Calculated properties

Compound, Symmetry, Case, Functional, Result
ScAlNAs, R3m, with the lattice vectors of GaAlNAs, hybrid DFT (HSE06), N(E) within ~0.2 eV of EF 0.024 states/eV per atom
BaCuSn, P4/nmm, -, hybrid DFT (HSE06), N(E) within ~0.2 eV of EF 0.532 states/eV per atom; polycrystalline shear modulus in the Voigt-Reuss-Hill approximation 20.27 GPa; VRH Young's modulus 50.41 GPa; C11 80.15 GPa; C12 16.12 GPa; C13 17.87 GPa